compound, method, total-energy difference E − E_P3m1 [meV/atom]
4H-silicon carbide, PBEsol, -225.8